Computed values

Al$_3$Ga$_3$N$_4$P$_2$ [P-4m2], Ge$_{\mathrm{P}}$, 1 in 8 by r²SCAN+D3(BJ)-ATM (remark: doubtful: the cell isn't fully relaxed) => substitution energy 1.74 eV
Al$_2$Cu$_2$Zn [Pmmn] by r²SCAN+rVV10 => energy of formation -0.17 eV per atom
AlMg$_{14}$Sn [P312], neutral V$_{\mathrm{Mg}}$ (next to 2 Al and 10 Mg), 48-atom cell, from the pure elements by optB88-vdW (remark: doubtful: it includes the strain energy of another functional's geometry) => defect formation energy 0.52 eV
InZnZr$_4$ [C2/m], (100) surface plane, 14.6 Å film by vdW-DF-C09 (remark: doubtful: it includes the strain energy of another functional's geometry) => surface energy 2.54 J/m²
C$_4$MoSi$_2$W [P3m1] by MACE-MPA-0 (machine-learned potential) => volume 11.5 Å³ per atom
Cd$_6$Se$_5$Te [Pmm2], neutral V$_{\mathrm{Cd}}$ (site 4 of 4), 24-atom cell by r2SCAN (remark: doubtful: the moment doesn't fit the electron count, so bands are partly filled on this k-mesh) => net spin moment of the cell 0.775 μB, largest spin moment on one atom 0.173 μB
HfPdSi [P2$_1$/m], neutral V$_{\mathrm{Hf}}$ (next to 5 Hf, 5 Pd and 5 Si), 36-atom cell by HISS => density of states within about 0.4 eV of the Fermi level 0.228 states/eV per atom
AuLa$_2$LiO$_2$Te$_2$ [P-4m2], F$_{\mathrm{O}}$ (site 2 of 2), 1 in 8 by PBEsol => substitution energy 0.66 eV
MgO$_4$Ru [P2$_1$/c], (001) surface plane, 10.0 Å film by MS0 => density of states within about 0.2 eV of the Fermi level 0.703 states/eV per atom
Fe$_2$MnNi$_2$Pt [P4mm], (110) surface plane, 7.4 Å film by r2SCAN (remark: not the ground state) => net moment 1.98 μB per atom
MgAl2O4 [Cmcm], As substituting for Al, 1 in 20 by PBEsol => substitution energy 6.55 eV
AgGaP$_2$Se$_6$ [P-31c], sheet, 2 layers by HSE06+D3 => ionization potential 6.06 eV